| Crystal | Symmetry | System | Functional | Remark | Result |
|---|---|---|---|---|---|
| LiNiO2 (001) surface | I41/amd | 8.3 Å thick layer | GGA-PBEsol | - | density of states within about 0.2 eV of the Fermi level 0.529 states/eV per atom |
| WMoSi4 | Cmmm | (010) surface, 3.9 Å film | GGA-PBEsol | - | density of states within about 0.2 eV of the Fermi level 1.126 states/eV per atom |
| W2Ga5 | - | thin (100)-oriented layer, approx. thickness 14 Å, Al instead of the outermost Ga | GGA-PBEsol | - | density of states within about 0.2 eV of the Fermi level 0.551 states/eV per atom |
| B2 AlRu (110) surface | Pm-3m | 10.5 Å thick layer | BLYP | - | density of states within about 0.2 eV of the Fermi level 0.940 states/eV per atom |
| PdNiGe2 (100) surface | Pmn21 | 5.2 Å thick layer | r²SCAN | - | density of states within about 0.2 eV of the Fermi level 0.411 states/eV per atom |
| TaNb2C3 | P-3m1 | - | GGA-PBE | - | density of states within about 0.2 eV of the Fermi level 0.342 states/eV per atom |
| B2 LuAu (110) surface | - | 14.8 Å thick layer | LDA (VWN) | doubtful | density of states within about 0.2 eV of the Fermi level 0.663 states/eV per atom |
| ScTaC2 (11-20) surface | R-3m | 9.5 Å thick layer | r2SCAN+SOC | - | density of states within about 0.2 eV of the Fermi level 0.219 states/eV per atom |
| SrFe2As2 | - | thin (101)-oriented layer, approx. thickness 8 Å, Bi instead of the outermost As | GGA-PBE | - | density of states within about 0.2 eV of the Fermi level 0.806 states/eV per atom; spin polarisation near the Fermi level -1.46 %; largest spin moment on one atom 2.250 μB |
| PtAgCuZn | - | thin (110)-oriented layer, thickness t ≈ 9 Å (ordered-cell indices), Cd substitution at the outermost Ag sites | GGA-PBEsol | doubtful | density of states within about 0.2 eV of the Fermi level 0.408 states/eV per atom |
| bcc Fe (111) surface | Im-3m | 4.0 Å thick layer | AM05 | - | density of states within about 0.2 eV of the Fermi level 1.146 states/eV per atom; spin polarisation near the Fermi level -17.12 %; largest spin moment on one atom 2.998 μB |
| 2H-VS2 | P63/mmc | sheet, 4 layers | DFT-LDA | - | density of states within about 0.2 eV of the Fermi level 0.944 states/eV per atom; largest spin moment on one atom 0.001 μB |
| Ce2O3 | - | thin (0001)-oriented layer, ca. 12 Å thick | GGA-PBEsol | doubtful | density of states within about 0.2 eV of the Fermi level 1.840 states/eV per atom |
| LiSc | P4/nmm | (100) surface, 4.8 Å film | r²SCAN | - | density of states within about 0.2 eV of the Fermi level 1.027 states/eV per atom |
| Zr3CN2 (001) surface | I4/mmm | 20.9 Å thick layer | GGA-PBE | - | density of states within about 0.2 eV of the Fermi level 0.261 states/eV per atom |
| Nb2AsP (010) surface | Imm2 | 6.8 Å thick layer | GGA-PBE | - | density of states within about 0.2 eV of the Fermi level 0.629 states/eV per atom |